{"compound": "tetragonal TiPd9Te2", "space_group": "P4/mmm, tetragonal", "method": "r²SCAN+rVV10+SOC", "electronic density of states near the Fermi level (within about 0.4 eV) [states/eV per atom]": 0.699}
{"compound": "tetragonal Ti3Co5B2", "space_group": "P4/mbm, tetragonal", "method": "HISS", "electronic density of states near the Fermi level (within about 0.4 eV) [states/eV per atom]": 0.257}
{"compound": "cubic Ir7Zn", "space_group": "Fm-3m, cubic", "method": "HSE06", "remark": "doubtful", "electronic density of states near the Fermi level (within about 0.4 eV) [states/eV per atom]": 0.515}
{"compound": "tetragonal YRh4B4", "space_group": "P42/nmc, tetragonal", "method": "MS-B86bl", "electronic density of states near the Fermi level (within about 0.4 eV) [states/eV per atom]": 0.402}